* Re$_{2}$CoZn (space group P4mm, No. 99): DFT-PBEsol density of states within about 0.2 eV of the Fermi level 0.763 states/eV per atom, mean Fermi velocity 2.884 10⁵ m/s, spin polarisation near the Fermi level -4.78 %, shear modulus (Hill average) 88.17 GPa, Young's modulus (Hill average) 236.4 GPa, elastic constant C11 309.5 GPa
* BaSr2CaSe4 (space group Cmmm), -0.75% biaxial strain in the (010) plane: TPSSh calculated smallest direct gap 2.696 eV
* Hf$_{5}$Pt$_{3}$ (space group P$\bar{4}$m2, No. 115): rev-vdW-DF2 calculated band gap 0.00 eV
* ordered InP$_{0.2}$As$_{0.6}$Sb$_{0.2}$ (space group Imm2, No. 44): DFT-PBEsol elastic Debye temperature 233.6 K